DFT results

21R-SiC | GFN1-xTB (tight binding) | effective mass of electrons 0.59 m_0; vs measured: SiC (α, wurtzite, P63mc): electron mass 0.6 m_e
MoWS$_2$Se$_2$ (Pm, No. 6), under biaxial strain of -1.5% in the (001) plane | PBE+D3(BJ) | effective mass of electrons 0.53 m_0
BiSBr, sheet | PW91 | effective mass of electrons 0.16 m_0
ScBi2AlO6 (R3), +2% biaxial strain in the (0001) plane | DFT-PBE | effective mass of electrons 0.54 m_0
Al$_4$AsPSb$_2$ (P1, No. 1) | DFT-PBE | effective mass of electrons 0.19 m_0
In$_2$Te$_5$ (I4/m, No. 87) | DFT-PBEsol | effective mass of electrons 0.30 m_0
RePb$_2$LiO$_6$ (Fm$\bar{3}$m, No. 225) | DFT-PBEsol | effective mass of electrons 0.69 m_0
BaPbZr2O6 (P4/mmm), -1.5% uniaxial strain along [110] | DFT (LDA) | effective mass of electrons 0.47 m_0